First-principles data

Fm-3m Yb(110) on F-43m TbNiSb(110) | r2SCAN+rVV10 | shortest distance across: 2.63 Å | interface dipole: -0.647 eV
P-3m1 Ta2C(01-11) on R-3m LaCuO2(01-12) | r2SCAN+rVV10 | shortest distance across: 1.91 Å | interface dipole: 1.37 eV
Cu(110) deposited on cubic HfO2(110), lattice match 4 | r2SCAN+rVV10 | shortest distance across: 2.02 Å | interface dipole: 1.20 eV
SrMg(110) deposited on SnS(100) | r2SCAN+rVV10 | shortest distance across: 2.51 Å | interface dipole: -0.831 eV
Fm-3m ThN(100) on P4/nmm SnO(001) | r2SCAN+rVV10 | shortest distance across: 3.42 Å | interface dipole: -1.54 eV
Pt(111) deposited on SnWO4(010) | r2SCAN+rVV10 | shortest distance across: 2.61 Å | interface dipole: 1.25 eV
Cu(111) deposited on Mg3Sb2(0001) | r2SCAN+rVV10 | shortest distance across: 2.56 Å | interface dipole: 2.11 eV
TiN(100) deposited on CdAs2O6(10-10) | r2SCAN+rVV10 | shortest distance across: 1.72 Å | interface dipole: -3.98 eV
Sb(0001) deposited on hexagonal MoS2(0001) | r2SCAN+rVV10 | shortest distance across: 3.40 Å | interface dipole: -0.309 eV
Mo(110) deposited on SrMg2Sb2(10-11), lattice match 2 | r2SCAN+rVV10 | shortest distance across: 2.70 Å | interface dipole: 1.74 eV
Co2B(101) deposited on Ge(100) | r2SCAN+rVV10 | shortest distance across: 2.20 Å | interface dipole: -0.0599 eV
Ni3Sn4(001) deposited on ThOS(001) | r2SCAN+rVV10 | shortest distance across: 2.25 Å | interface dipole: -0.386 eV